First-principles data

P in place of one Co atom 3.8 Å below the Co/Si-terminated CoSi2(110) surface / rev-vdW-DF2 (remark: this method missed its lab check on pure metals) / substitution energy (P taken from gaseous PH3 minus 3/2 H2, Co returned to ferromagnetic solid Co) 1.34 eV
single I_Si defect 0.4 Å beneath the Si-terminated NbSi2(10-12) surface, structural relaxation displaces iodine from the site / BEEF-vdW on rescaled rev-vdW-DF2 geometries (remark: the same calculation in rev-vdW-DF2 missed its lab check on pure metals) / substitution energy (I taken from gaseous HI minus ½ H2, Si returned to solid Si) -1.18 eV / segregation energy (from the like site 4.1 Å deep, negative if this site is favored) -4.55 eV
Ru at an Ti site in a-Ti35Al15N50, unweighted average over sites / PBEsol on r2SCAN geometries (remark: not checked against measurements; a learned potential made the glass) / substitution energy (against bulk Ru and bulk Ti) 3.20 eV
Cl in place of one Si atom 4.6 Å below the Si-terminated NiSi2(111) surface / r2SCAN+rVV10 on rescaled rev-vdW-DF2 geometries (remark: the same calculation in rev-vdW-DF2 missed its lab check on pure metals) / substitution energy (Cl taken from gaseous HCl minus ½ H2, Si returned to solid Si) 3.49 eV
substitutional Ga at a site 4.4 Å below the Ir(111) surface / r2SCAN+rVV10 on rescaled rev-vdW-DF2 geometries (remark: the same calculation in rev-vdW-DF2 missed its lab check on pure metals) / substitution energy (Ga taken from gaseous GaH3 minus 3/2 H2, Ir returned to solid Ir) -1.84 eV
substitutional Sb atom in the top layer of Rh(110) / BEEF-vdW on rescaled rev-vdW-DF2 geometries (remark: the same calculation in rev-vdW-DF2 missed its lab check on pure metals) / substitution energy (Sb taken from gaseous SbH3 minus 3/2 H2, Rh returned to solid Rh) -3.68 eV / segregation energy (from the like site 5.2 Å deep, negative if this site is favored) -1.81 eV
Zn in place of one Ni atom 0.3 Å below the Ni/Si-terminated NiSi(111) surface, axes b < a < c, Zn relaxes off the site / BEEF-vdW on rescaled rev-vdW-DF2 geometries (remark: the same calculation in rev-vdW-DF2 missed its lab check on pure metals) / substitution energy (Zn taken from solid Zn, Ni returned to ferromagnetic solid Ni) 0.83 eV / segregation energy (from the like site 4.0 Å deep, negative if this site is favored) -1.19 eV
substitutional Cu at a site 4.6 Å below the Mo(100) surface / RPBE on rescaled rev-vdW-DF2 geometries (remark: the same calculation in rev-vdW-DF2 missed its lab check on pure metals) / substitution energy (Cu taken from solid Cu, Mo returned to solid Mo) 1.27 eV
N in place of one Ru atom in the top plane of the Ru(10-11) surface, N relaxes off the site / r2SCAN+rVV10 on rescaled rev-vdW-DF2 geometries (remark: the same calculation in rev-vdW-DF2 missed its lab check on pure metals) / substitution energy (N taken from gaseous NH3 minus 3/2 H2, Ru returned to solid Ru) 0.99 eV / segregation energy (from the like site 4.4 Å deep, negative if this site is favored) -3.27 eV
Rh substituting for one Al atom in the top layer of Al/Ir-terminated IrAl(110) / RPBE on rescaled rev-vdW-DF2 geometries (remark: the same calculation in rev-vdW-DF2 missed its lab check on pure metals) / substitution energy (Rh taken from solid Rh, Al returned to solid Al) 2.46 eV / segregation energy (from the like site 4.4 Å deep, negative if this site is favored) -0.83 eV
Mo at an Ni site in a-Ni60Nb40, unweighted average over sites / DFT (r2SCAN) (remark: not checked against measurements; a learned potential made the glass; only 2 sites gave a value) / substitution energy (against bulk Mo and bulk Ni) 1.09 eV
one oxygen atom incorporated on the aluminum sublattice of RuAl at 4.2 Å below the Al/Ru-terminated (110) face, structural relaxation displaces oxygen from the site / rev-vdW-DF2 (remark: this method missed its lab check on pure metals) / substitution energy (O taken from gaseous H2O minus H2, Al returned to solid Al) 4.54 eV
single Ge_Si defect 5.1 Å beneath the Si-terminated PtSi(011) surface, indexed with b < a < c / rev-vdW-DF2 (remark: this method missed its lab check on pure metals) / substitution energy (Ge taken from solid Ge, Si returned to solid Si) 0.47 eV
Br substituting for one Al atom in the top layer of Al/Ni-terminated NiAl(110), structural relaxation displaces bromine from the site / BEEF-vdW on rescaled rev-vdW-DF2 geometries (remark: the same calculation in rev-vdW-DF2 missed its lab check on pure metals; metastable, as the impurity lies lower away from the site) / substitution energy (Br taken from gaseous HBr minus ½ H2, Al returned to solid Al) 0.75 eV / segregation energy (from the like site 4.2 Å deep, negative if this site is favored) -3.78 eV
W_Ti in Al3Ti(110) (Al-terminated, site depth 1.3 Å) / RPBE on rescaled rev-vdW-DF2 geometries (remark: the same calculation in rev-vdW-DF2 missed its lab check on pure metals) / substitution energy (W taken from solid W, Ti returned to solid Ti) 0.58 eV / segregation energy (from the like site 4.0 Å deep, negative if this site is favored) -0.09 eV
Cu in place of one Si atom 5.3 Å below the Si-terminated ZrSi2(021) surface, axes c < a < b / r2SCAN+rVV10 on rescaled rev-vdW-DF2 geometries (remark: the same calculation in rev-vdW-DF2 missed its lab check on pure metals) / substitution energy (Cu taken from solid Cu, Si returned to solid Si) 1.10 eV